DFT (r2SCAN) gives Fe_Ga at the (110) APB in GaAs [F-43m] (with an in-plane translation away from the ideal structure, q = 0) (remark: an electronic state is unsure; a structure wasn't relaxed in its final electronic state) a magnetic moment of Fe (on the site nearest the fault plane) of 3.10 μB and a magnetic moment of Fe (far from the fault) of 3.65 μB.
optB86b-vdW on r2SCAN geometries gives iron interstitial migration in TiSi2 [Fddd] (cell setting with a < b < c) a magnetic moment of Fe (at the transition state) of 0.99 μB.